{"compound": "Si dangling bond (backed by two Si and one O) with added CH3 near the interface of SiO2 on Si0.75Ge0.25(001) strained to Si", "system": "0.8 Å from interface 2 on the Si0.75Ge0.25 side", "method": "HSE", "remark": "one site in one model; the site was built around H, so may be tight; a lower structure may be missing; its depth differs with its charge; not checked against measurements", "EB vs. free CH3 radical, positive if bound, constant charge 0 [eV]": 1.75, "Eb (positive = bound) vs. free CH3 radical, EF = E_VBM of Si0.75Ge0.25 [eV]": 1.44, "ΔEb (positive if bound) vs. free •CH3, EF = (E_VBM + E_CBM)/2 of Si0.75Ge0.25 [eV]": 1.75, "binding energy (positive if bound) relative to a free CH3 radical, Fermi level at the CBM of Si0.75Ge0.25 [eV]": 1.75}